* ScSiZr [P4/nmm], neutral oxygen interstitial defect (O(i)), calculated in a cell of 24 atoms: DFT (PBEsol) density of states within about 0.4 eV of the Fermi energy 0.732 states/eV per atom
* RhAu7 [Fm-3m]: optB88-vdW density of states within about 0.4 eV of the Fermi energy 0.607 states/eV per atom
* FeTa3 [Pm-3n]: optB88-vdW density of states within about 0.4 eV of the Fermi energy 0.775 states/eV per atom
* rock-salt NTi [Fm-3m], substitutional barium impurity at the titanium site (Ba(Ti)), sublattice concentration 1/27: M11-L density of states within about 0.4 eV of the Fermi energy 0.458 states/eV per atom
* 2H-S2Ta, substitutional chlorine impurity at the sulfur site (Cl(S)), sublattice concentration 1/16: HSE06+D3(BJ) (remark: doubtful: the cells may differ in a second way, such as a distortion that only some of them made, so their differences needn't come from the stated change) density of states within about 0.4 eV of the Fermi energy 0.351 states/eV per atom
* Al10CoCuW4 [Pmmm], substitutional germanium impurity at the aluminum site (Ge(Al)) (next to 6 Al, 1 Co, 1 Cu and 4 W), 5% Ge-doped: DFT (PBEsol) density of states within about 0.4 eV of the Fermi energy 0.388 states/eV per atom, spin polarization ratio near the Fermi energy -38.69 %, total magnetic moment per cell 3.053 μB, maximum site-projected spin moment 1.329 μB
* ordered Hf0.625Ti0.375C [P1], neutral titanium on the hafnium site (Ti(Hf)) (site 3 of 5), calculated in a cell of 48 atoms: HISS density of states within about 0.4 eV of the Fermi energy 0.089 states/eV per atom
* Sc2RhGa8 [Cmmm]: hybrid DFT (HSE06) density of states within about 0.4 eV of the Fermi energy 0.264 states/eV per atom
* Ge6SiSn5 [P1]: hybrid DFT (HSE06) density of states within about 0.4 eV of the Fermi energy 0.052 states/eV per atom
* γ′-AlNi3, substitutional indium impurity at the aluminum site (In(Al)), 25% In-doped: DFT (r2SCAN) density of states within about 0.4 eV of the Fermi energy 0.654 states/eV per atom, spin polarization ratio near the Fermi energy -51.19 %, total magnetic moment per cell 3.568 μB, maximum site-projected spin moment 0.332 μB
* Ir2La3 [R-3], substitutional gadolinium impurity at the lanthanum site (Gd(La)) (14-fold site), sublattice concentration 1/18: hybrid DFT (HSE06) density of states within about 0.4 eV of the Fermi energy 0.610 states/eV per atom, spin polarization ratio near the Fermi energy -3.12 %, total magnetic moment per cell 6.15 μB, maximum site-projected spin moment 7.137 μB
* AgAl3CuPt [Pmm2], neutral platinum on the silver site (Pt(Ag)), calculated in a cell of 24 atoms: r2SCAN-L density of states within about 0.4 eV of the Fermi energy 0.397 states/eV per atom
* C5HfTa2V2 [R3m], substitutional nitrogen impurity at the carbon site (N(C)) (next to 3 Hf and 3 Ta), sublattice concentration 1/20: hybrid DFT (HSE06) (remark: doubtful: the cell isn't fully relaxed) density of states within about 0.4 eV of the Fermi energy 0.268 states/eV per atom
* AuFeGa2Rh4 [P4/mmm], neutral iron on the gallium site (Fe(Ga)) (next to 4 Fe and 8 Rh), calculated in a cell of 32 atoms: hybrid DFT (HSE06) density of states within about 0.4 eV of the Fermi energy 0.347 states/eV per atom, spin polarization ratio near the Fermi energy -27.76 %, total magnetic moment per cell 26.6 μB, maximum site-projected spin moment 3.650 μB
* Au5Ta [P4/mmm], neutral gold-site vacancy (V(Au)) (site 3 of 3), calculated in a cell of 24 atoms: DFT-LDA density of states within about 0.4 eV of the Fermi energy 0.504 states/eV per atom
* Ga3Mg3Ru2 [P-62m], substitutional platinum impurity at the ruthenium site (Pt(Ru)), sublattice concentration 1/6: rev-vdW-DF2 density of states within about 0.4 eV of the Fermi energy 0.471 states/eV per atom
* AlAuCu [Ama2], substitutional indium impurity at the gold site (In(Au)), sublattice concentration 1/12: HSE12s density of states within about 0.4 eV of the Fermi energy 0.207 states/eV per atom
* Al9CoMoNb [P312], neutral aluminum-site vacancy (V(Al)) (site 3 of 4), calculated in a cell of 36 atoms: DFT (PBEsol) density of states within about 0.4 eV of the Fermi energy 0.618 states/eV per atom, spin polarization ratio near the Fermi energy -3.09 %, total magnetic moment per cell 1.596 μB, maximum site-projected spin moment 0.695 μB
* PtAu3In2 [C2/m], neutral Au vacancy (12-fold site), 36-atom cell: hybrid DFT (HSE06) density of states within about 0.4 eV of the Fermi energy 0.279 states/eV per atom
* CaLa2In9 [P4/mmm]: AM05 density of states within about 0.4 eV of the Fermi energy 0.525 states/eV per atom
* CMo6N7Nb2 [P3m1]: hybrid DFT (HSE06) density of states within about 0.4 eV of the Fermi energy 0.259 states/eV per atom
* Mg5Sb [Cmmm]: HSE12s density of states within about 0.4 eV of the Fermi energy 0.353 states/eV per atom
* Ca2RuSi2 [C2/m]: hybrid DFT (HSE06) density of states within about 0.4 eV of the Fermi energy 0.390 states/eV per atom
* N6VW5 [P-6m2], substitutional carbon impurity at the nitrogen site (C(N)) (site 1 of 3), sublattice concentration 1/24: DFT (r2SCAN) density of states within about 0.4 eV of the Fermi energy 0.469 states/eV per atom
* Cr3Si-type PtV3: HSE12s density of states within about 0.4 eV of the Fermi energy 0.727 states/eV per atom
* Al2Ir2MnNiZr2 [P-4m2], substitutional tantalum impurity at the zirconium site (Ta(Zr)), sublattice concentration 1/8: hybrid DFT (HSE06) density of states within about 0.4 eV of the Fermi energy 0.262 states/eV per atom
* AuMg8Rh2 [C2/m]: DFT (r2SCAN) density of states within about 0.4 eV of the Fermi energy 0.335 states/eV per atom
* Rh4SbSn3 [Pm], neutral interstitial tin (Sn(i)), calculated in a cell of 32 atoms: r2SCAN+SOC (remark: doubtful: a label or description may not fit the structure that was computed) density of states within about 0.4 eV of the Fermi energy 0.392 states/eV per atom
* Co7Ge6Hf4 [Im-3m]: r2SCAN+rVV10 density of states within about 0.4 eV of the Fermi energy 0.488 states/eV per atom
* Y8ZnAs3Te4 [R-3m], Al substituting for As, 1 in 6: DFT (r2SCAN) density of states within about 0.4 eV of the Fermi energy 0.417 states/eV per atom
* AgAl7 [P4/mmm], neutral silver on the aluminum site (Ag(Al)) (site 3 of 4), calculated in a cell of 32 atoms: DFT-LDA density of states within about 0.4 eV of the Fermi energy 0.366 states/eV per atom
* GeS5Sc6 [C2/m]: r2SCAN+SOC density of states within about 0.4 eV of the Fermi energy 0.442 states/eV per atom